PBE0-D3(BJ) run on gaseous NbCl4(OiPr) finished: d_min(Nb-Cl), central atom to ligand = 2.277 Å, r_max(Nb–Cl), central atom to ligand = 2.335 Å, r(Nb-O) between the central atom and the ligand = 1.828 Å, q(Nb) of the central atom, IAO = 1.38 e, Q_Bader of the central Nb = 2.52 e
transition-state theory on HSE06-D3(BJ)//r2SCAN+rVV10 run on hydroxylated monoclinic ZrO2(-111), with 4.5 bridging OH per nm², reaction O-H* + Hf(NMe2)4 → O-Hf(NMe2)3* + HNMe2 (Hf(NMe2)4 = tetrakis(dimethylamido)hafnium) at a full inhibitor layer of butanal (bound by butanal + H* → C4H9O*; 3.0 per nm²), 1.33 nm² cell, gas at 10 Pa (remark: not checked against measurements; an unconfirmed saddle; with estimated vibrations) finished: base-10 logarithm of the unimolecular rate constant from the adsorbed state in s⁻¹ at 250 °C = -3.3
HISS run on 4H-silicon carbide, H_i–Be_Si pair, on the quasi-cubic site of Si, net spin 1 μB at charge 0 and 0 μB at charge -1, in a metastable form at charge -1 finished: ΔQ (0/-1) = 1.11 amu^½ Å, ΔR_max between charge states 0 and -1 = 0.23 Å
r2SCAN on r2SCAN+rVV10 geometries run on fully H-covered Si(111) (one terminal H per top Si), adsorbed product of the step Si-H* + MoO2Cl2 → Si-MoO2Cl* + HCl, coverage 0.87 per nm² (remark: the product may have lower forms) finished: adsorbate-induced VL shift vs. the surface before adsorption = 0.40 eV
r2SCAN+rVV10 run on hydrogenated amorphous silicon nitride (SiN:H) with 20% H (modelled as Si44N62H26), reaction Si-H + CH3OH → Si-OCH3 + H2 of one molecule with one Si-H bond, lowest found in a search over such bonds (remark: barely checked against measurements; the glass is a bond-switching model; probably about 0.2 eV too low, to judge by coupled cluster on molecules) finished: transition-state energy relative to the gas-phase molecule and pristine glass = 0.66 eV
a collision-limit estimate on ωB97M-V//PBE0-D3(BJ) with Lindemann falloff run on gas-phase reaction Sc(Me-amd)3 → Sc(Me-amd)2 + Me-amd, Me-amd: N,N'-dimethylacetamidinate (remark: not checked against measurements) finished: lg(k_upper / s⁻¹) at 300 °C, 100 Pa of N2 = -21.7
ωB97M-V/C-PCM//B3LYP-D4 run on Si(NH2)2(OH)-NHSiH3 + HCl reaction in water (Si–N bond breaking, silicon nitride cluster model), 3 further explicit waters, etchant at 1 mol/L, its parts already together, associative path (remark: this method missed its lab check; probably overstates the barrier, as another protonated group would leave first; ωB97M-V's Si-N barriers are far below those from measured etch rates) finished: activation free energy at 25 °C (largest rise from the reactants or any earlier minimum) = 108.7 kJ mol⁻¹, log10 of the per-bond transition state theory rate in s⁻¹ at 25 °C with 1 M preformed etchant complex = -6.2
r2SCAN-D4/SMD//B3LYP-D4 with no outer waters run on aqueous conversion of [YF4(OH)(H2O)2]²⁻ (pentagonal bipyramidal, singlet) to [YF4(OH)]²⁻ (trigonal bipyramidal, singlet), balanced by liquid water (remark: not checked against measurements) finished: standard Gibbs energy change at 25 °C = -7.0 kJ mol⁻¹
transition-state theory on HSE06-D3(BJ)//r2SCAN+rVV10 run on 2×1-reconstructed Si0.5Ge0.5(100) surface, one Cl per dimer atom, etch step (*Ge)(*Si)SiCl2 → the surface without it + SiCl2(g) (SiCl2 leaving; once the site has reacted with 1 HCl), 1.22 nm² cell (remark: r2SCAN+rVV10 missed its lab check on barriers; a lower path may exist; includes the strain of a crowded layer; one random arrangement of the alloy; the products lie above the transition state; the saddle may be that of another motion) finished: log10[k(25 °C)/s⁻¹] for crossing the barrier = -24.5, log10[k(250 °C)/s⁻¹] for crossing the barrier = -8.1, log10[k(600 °C)/s⁻¹] for crossing the barrier = 0.7
HSE06-D3(BJ)//r2SCAN+rVV10 run on α-AlF3(01-12) at its sixfold-coordinated site, ligand transfer F* + BCl3 → Cl* + BFCl2, which hands Cl to a top Al atom (originally bonded to 6 F; already with 2 Cl in place of as many F), 1.92 nm² cell (remark: not checked against measurements; the product has a lower form) finished: energy change of reaction, separated reactants to products after desorption = 2.01 eV, E_des(product) = 0.48 eV
RPBE + transition-state theory with r2SCAN vibrations run on Al-Ti compound Al2Ti in Cmmm, No. 65, 0.2 at.% excess Al, with the a axis shorter than b (remark: the same calculation in r2SCAN missed its lab check on diffusion in compounds; a lower path may exist) finished: Arrhenius activation energy of the a-axis net-transport diffusion coefficient (not the tracer one) of Al at 300 °C = 2.90 eV, log10 D_Al (cm²/s) at 100 °C, ∥ a, net transport, not tracer = -39.2, log10 D_Al (cm²/s) at 300 °C, ∥ a, net transport, not tracer = -26.2, log10 D_Al (cm²/s) at 400 °C, ∥ a, net transport, not tracer = -22.4
ωB97M-V//ωB97X-D3(BJ) run on gas-phase SbI2 fragmenting into SbI and atomic iodine (remark: not checked against measurements) finished: bond dissociation energy at 0 K = 1.94 eV
ωB97X-D3(BJ) run on transition state of the gas-phase reaction HF + Si(OH)3(Si(OH)3) → SiH(OH)3 + SiF(OH)3, singlet path; second reactant: a molecular model of an oxygen vacancy, which is an Si-Si bond; surface modeled: silica finished: bond-breaking H···F distance = 1.22 Å, Mayer bond order (MBO) of the H–F bond being broken = 0.35, Si···Si distance (breaking bond) = 2.53 Å, Mayer bond order of the breaking Si-Si bond = 0.52, incipient H–Si bond distance = 1.81 Å, MBO(H···Si) for the bond being formed = 0.36
RPBE//rev-vdW-DF2 run on CCHCHCC* on Cu(111) (remark: the same calculation in rev-vdW-DF2 missed its lab check) finished: formation energy (reference species: CH4(g), H2(g)) = 9.84 eV
B2GP-PLYP-D3(BJ)//ωB97X-D3(BJ) run on the gas-phase ion-pair formation e⁻ + AlMe2(NH2) → AlMe(NH2)⁺ + CH3⁻ + e⁻ (remark: not checked against measurements) finished: thermodynamic threshold energy at 0 K = 9.91 eV
PBE0-D3(BJ) run on gaseous MeCpH, MeCpH: 1-methylcyclopentadiene finished: shortest C-H distance = 1.080 Å, length of the longest C-H bond = 1.10 Å, d_min(C-C) = 1.340 Å, maximum C-C bond length = 1.50 Å
r2SCAN-D4//ωB97X-D3(BJ) run on gas-phase dissociation SiMe3(acac) → SiMe2(acac) + CH3, acac: acetylacetonato (remark: not checked against measurements) finished: bond dissociation energy at 0 K = 1.52 eV
r2SCAN ΔSCF on r2SCAN+rVV10 geometries run on clean GaN(10-10) slab, surface Ga atom (bonded to 3 N, and to Cl of the adsorbate; level with the adsorbate-free surface's top heavy atom) beside reacted SiH2Cl2 (split into ClH2Si (on Ga and N) and Cl (on Ga)), coverage 1.01 per nm² (remark: its lab check passed, but had no case like this; its calibration, in a metal, may not carry over; other products may be lower) finished: Ga 2p3/2 binding energy (referenced to the vacuum level of the adsorbate-free surface, calibrated to one measured line) = 1122.47 eV
scalar-relativistic r2SCAN run on Cs + Cs system (two neutral atoms in free space), lowest electronic state found, relative to the separate atoms (remark: not checked against measurements) finished: energy relative to the separated atoms at R = 1.4 Å = 97.73 eV, energy relative to the separated atoms at R = 1.5 Å = 72.39 eV, energy relative to the separated atoms at R = 1.6 Å = 54.12 eV, energy relative to the separated atoms at R = 1.8 Å = 29.83 eV, energy relative to the separated atoms at R = 2 Å = 16.41 eV, energy relative to the separated atoms at R = 2.2 Å = 9.126 eV
DFT-r2SCAN run on Mo adatom on Al/Mo-terminated A15 Mo3Al(100), ideal cut, lowest-energy termination (remark: not checked against measurements; may include the magnetism of the slab's underside; uses lower magnetic states in which it wasn't relaxed; this ideal face wouldn't be stable in equilibrium) finished: E_f,eff (300 °C, stoichiometric bulk reference) = 0.65 eV
DFT-PBEsol run on (10-14) symmetric tilt boundary about the [1-210] axis in hexagonal close-packed Hf (remark: not checked against measurements; may depend on the cell's size) finished: work of separation per unit area = 3.34 J/m2
r2SCAN+rVV10//rev-vdW-DF2 run on reaction Mo((CH3)3CN)2(CH3NCH2)(N(CH3)2)* → Mo((CH3)3CN)2(N(CH3)2)* + CH3NCH2* on Mo/N-terminated β-Mo2N(001) (remark: this method puts whole depositions too far uphill; the program warned about an electronic state) finished: ΔE_r (each adsorbed species calculated separately) = -0.57 eV
DFT-r2SCAN run on baddeleyite-type hafnium oxide, point defect Se_O, on the 4e site with 3 Hf + 1 O neighbours at a mean 2.19 Å finished: distance between Se and its nearest neighbor O in the +6 charge state = 1.74 Å, off-center distance of the Se dopant, charge state +6 = 1.83 Å, distance between Se and its nearest neighbor O in the +4 charge state = 1.82 Å, off-center distance of the Se dopant, charge state +4 = 1.85 Å, distance between Se and its nearest neighbor O in the +2 charge state = 2.04 Å, off-center distance of the Se dopant, charge state +2 = 1.46 Å
r2SCAN-D4//rev-vdW-DF2 run on solid Cu(tfac)2, molecular crystal, space group P-1, 1 formula unit per primitive cell (remark: the same calculation in rev-vdW-DF2 missed its lab check on differences between like compounds; melting and decomposition are ignored; this method overstates metal-organics' vapor pressures, on average over tenfold; a very soft mode may overstate the entropy and pressure) finished: log10 of the 25 °C saturation vapor pressure in Pa = -3.1, log10 of the 75 °C saturation vapor pressure in Pa = 0.0, log10 of the 125 °C saturation vapor pressure in Pa = 2.3, log10 of the 175 °C saturation vapor pressure in Pa = 4.0, temperature at which the vapour pressure of the solid reaches 1 Torr = 394 K